DFT results

BLYP predicts that CdCaBaAs2(010) (Cmc21, No. 36) (8.8 Å thick film) has a CBM depth below vacuum of 1.71 eV.

PET-MAD-S 1.6 (machine-learned potential) gives Sb at the As position (8-fold site) in tungsten diarsenide (C2/m, No. 12) (on 1 of 24 sublattice sites) a substitution energy of 0.59 eV.

HISS+SOC gives ZnNaRbS2(001) (C2/c, No. 15) (10.6 Å thick film) a calculated electronic band gap of 3.59 eV.

HSE06 gives AlCu2TeSe2(100) (Cmc21, No. 36) (5.9 Å thick film) a work function φ of 5.92 eV.

HSE06 gives Te at the Br position in NaBrF2 (P63/mmc, No. 194) (on 1 of 8 sublattice sites) a maximum site-projected spin moment of 0.638 Bohr magnetons.

SCAN+rVV10 predicts that Ba4Au3 (R-3m) has a density of electronic states g(E) within roughly 0.2 eV on either side of the Fermi level of 0.785 states/eV per atom.

r2SCAN gives neutral antisite vanadium on the Ge sublattice in Mn4V2GeSi (P4/mmm, No. 123) (32-atom supercell) (remark: doubtful) a density of electronic states g(E) within roughly 0.4 eV on either side of the Fermi level of 0.405 states/eV per atom, a spin polarisation in the vicinity of the Fermi level of -92.27 %, a total spin magnetic moment of the cell of 7.002 Bohr magnetons and a maximum site-projected spin moment of 1.190 Bohr magnetons.

r2SCAN+SOC gives a neutral vacant Rh site in Rh2MgSi (Cmcm, No. 63) (24-atom supercell) a density of electronic states g(E) within roughly 0.4 eV on either side of the Fermi level of 0.469 states/eV per atom.

r2SCAN gives NiAl5Ca4O13 (P1, No. 1) (distant pair) (remark: doubtful: the cell, or its vacuum, may be too small for this result) a pair binding energy (negative = bound) of -0.008 eV.

PBEsol gives a (0001) film of TiZn3 (about 8 Å thick, with Pt for the outermost Zn) an avg. NN distance rNN of 2.624 Å, a distance between the outermost atomic planes of 6.625 Å and a nearest-neighbour distance from a substitution site to the rest of the slab of 2.576 Å.

HISS gives Bi4ZnMgSr2(100) (I-4m2, No. 119) (11.4 Å thick film) a calculated electronic band gap of 0.00 eV.

r2SCAN gives trivanadium tetrasulfide (C2/m, No. 12) a total magnetic moment per atom of 0.28 μB/atom.

HSE06 predicts that RbKSe5 (Cm) has a calculated minimum direct energy gap of 1.906 eV and a direction-averaged hole mass mh (harmonic mean) of 0.541 m₀.

r2SCAN+SOC predicts that ZrMgSb(001) (I4/mmm, No. 139) (22.1 Å thick film) (remark: doubtful: it includes the strain energy of another functional's geometry) has a surface energy of 0.57 J/m2.

r2SCAN+D3(BJ) gives Al2InGaTeSe3 (Pm) a direction-averaged hole mass mh (harmonic mean) of 0.346 m₀.

r2SCAN predicts that Ga2Au2MgSr (P-3m1, No. 164) has a length of lattice vector a of 4.461 Å and a unit-cell parameter c of 7.458 Å.

MS1 predicts that titanium monoxide (P-62m, No. 189) has a density of electronic states g(E) within roughly 0.4 eV on either side of the Fermi level of 0.160 states/eV per atom.

HSE06 gives P at the Se position (site 2 of 3) in Sn4SrSe5 (C2/m, No. 12) (on 1 of 15 sublattice sites) (remark: doubtful: the cells may differ in a second way, such as a distortion that only some of them made, so their differences needn't come from the stated change) a calculated maximum bandgap in the neighbourhood of the Fermi energy of 0.468 eV.

LDA predicts that ZnIr2Cr(110) (P4/mmm, No. 123) (9.6 Å thick film) (remark: doubtful: it includes the strain energy of another functional's geometry) has a surface energy of 2.96 J/m2.

HISS gives P substituting for C (site 2 of 2) in Ti8C3N4 (C2/m) (1 in 6) a density of electronic states g(E) within roughly 0.4 eV on either side of the Fermi level of 0.257 states/eV per atom.

HSE06 gives IrSr6Ba8(11-20) (R-3, No. 148) (11.4 Å thick film) a density of electronic states g(E) within roughly 0.2 eV on either side of the Fermi level of 0.970 states/eV per atom.

r2SCAN predicts that neutral antisite Sn on the Pd sublattice (12-fold site) in SnPd5Ge (P4/mmm, No. 123) (28-atom host supercell, chemical potentials taken from the elemental phases) has a defect formation energy of 1.74 eV.

SevenNet-l3i5 (machine-learned potential) gives a neutral vacant O site (site 1 of 3) in magnesium sulfate (Pmn21, No. 31) (24-atom host supercell, chemical potentials taken from the elemental phases) a defect formation energy of 2.59 eV.

N12 gives a neutral Ag self-interstitial in In8CuAg3 (P422, No. 89) (24-atom host supercell, chemical potentials taken from the elemental phases) (remark: doubtful: it includes the strain energy of another functional's geometry) a defect formation energy of 1.00 eV.